First-principles data

With r²SCAN, we obtain for Sc2Mn2SiGe (Pmn21, orthorhombic) (remark: not the ground state) a density of states within about 0.4 eV of the Fermi level of 0.667 states/eV per atom, a spin polarisation near the Fermi level of -29.42 %, a largest spin moment on one atom of 3.762 μB and an energy of mixing from ScMnSi and ScMnGe in the Pnma structure of 1.113 meV/atom.
Calculations on V_Mg[0] in MgAu5Ag2 (C2/m, monoclinic) (periodic cell with 32 atoms) with GGA-PBEsol yield a density of states within about 0.4 eV of the Fermi level of 0.293 states/eV per atom.
With GGA-PBEsol, we obtain for Zn_Pt in Pt2NiGa (P4/mmm, tetragonal) (site fraction 1/16) a density of states within about 0.4 eV of the Fermi level of 0.763 states/eV per atom.
With r²SCAN, we obtain for a neutral W vacancy in Ti4WIn3 (P4/mmm) (32-atom cell) a density of states within about 0.4 eV of the Fermi level of 0.769 states/eV per atom.
Calculations on V_O[0] (next to 2 Nb) in Ca2Nb3O8 (C2/m, monoclinic) (periodic cell with 26 atoms) with r²SCAN yield a density of states within about 0.4 eV of the Fermi level of 0.215 states/eV per atom.
With r²SCAN, we obtain for CsCl-type plutonium selenide a density of states within about 0.4 eV of the Fermi level of 0.792 states/eV per atom, a spin polarisation near the Fermi level of 98.12 % and a largest spin moment on one atom of 5.403 μB.
With GGA-PBEsol, we obtain for V_Ca[0] in CaIr2SiGe (I4mm, tetragonal) (periodic cell with 25 atoms) a density of states within about 0.4 eV of the Fermi level of 0.350 states/eV per atom.
Calculations on S_P in chromium monophosphide (P-6m2, hexagonal) (S doping level: 25%) with LAK yield a density of states within about 0.4 eV of the Fermi level of 0.467 states/eV per atom.
With HSE06+D3(BJ), we obtain for 1T-vanadium(IV) selenide (P-3m1, trigonal) a density of states within about 0.4 eV of the Fermi level of 0.352 states/eV per atom, a spin polarisation near the Fermi level of 83.74 % and a largest spin moment on one atom of 1.312 μB.
With r²SCAN, we obtain for Ba4TaRu3O12 (R-3m, rhombohedral) a density of states within about 0.4 eV of the Fermi level of 0.293 states/eV per atom, a spin polarisation near the Fermi level of -73.56 % and a largest spin moment on one atom of 0.679 μB.
Calculations on FeMn2Pd2Ni3 (P2/m, monoclinic) with AM05 (remark: not the ground state) yield a density of states within about 0.4 eV of the Fermi level of 0.938 states/eV per atom, a spin polarisation near the Fermi level of -45.71 % and a largest spin moment on one atom of 3.539 μB.
With HSE, we obtain for B2 NiMn (Pm-3m) a density of states within about 0.4 eV of the Fermi level of 0.129 states/eV per atom, a spin polarisation near the Fermi level of 90.52 % and a largest spin moment on one atom of 3.990 μB.